Simulation summary

Crystal & Symmetry & System & Method & Result \\
\hline
Cr5S8 & C2/m & (20-1) surface & r²SCAN & E$_{surf}$ 0.64 J/m^2 \\
As1 Co5 O8 & F$\bar{4}$3m, #216 & transition: Curie & HSE06 fit to orders & mean-field T$_{C}$ from exchange constants fitted to HSE06 energies of magnetic configurations 526 K; Curie–Weiss temperature Θ$_{CW}$ from a spin-model fit to HSE06 energies of magnetic orders -430 K; width of the magnon spectrum from mapping HSE06 energies of magnetic orders onto a spin model 129 meV; spin stiffness D (HSE06, fit to magnetic orderings) 257 meV Å² \\